Calculated properties

GaN(10-10) surface with one OH on every surface Ga atom and one H on every surface N atom, etch step *Ga + *OH + HI(g) → *Ga-I + H2O(g) (HI turning OH into H2O), 0.99 nm² cell
functional: RPBE//r2SCAN+rVV10
remark: not checked against measurements
reaction energy ΔE<sub>r</sub> (free reactants → free products): -0.47 eV

cleavage of adsorbed SiCl<sub>3</sub>OCH(CH<sub>2</sub>N(CH<sub>3</sub>)<sub>2</sub>)(CH<sub>3</sub>) into surface-bound 1-dimethylamino-2-propoxide and SiCl<sub>3</sub> fragments on Ni/Si-terminated NiSi(111), dmap: 1-dimethylamino-2-propoxide
functional: RPBE//rev-vdW-DF2
remark: not checked against measurements
reaction energy at infinite separation of the adsorbed species: -0.75 eV